DFT results

Within r2SCAN+SOC, IrAg3 (Cmmm) (on the lattice of IrRh3) is found to have a density of states N(E) averaged over approximately EF ± 0.2 eV of 0.528 states/eV per atom and an average electron speed at the Fermi level of 4.754 10⁵ m/s. RbTe (Pbam) was studied in r2SCAN+D3(BJ) (remark: doubtful), where its average high-frequency dielectric constant equals 5.506 and its orientationally averaged refractive index in the long-wavelength limit equals 2.346. Ga2AlBP4 (R3m) (-2.25% biaxial strain in the (11-20) plane) was studied in DFT-PBEsol, where its lowest Γ-point phonon frequency excluding acoustic modes (imaginary reported as negative) equals 65.08 cm⁻¹. Within DFT (r2SCAN), Cr3N2 (R-3m) is found to have a formation energy of -0.40 eV/atom.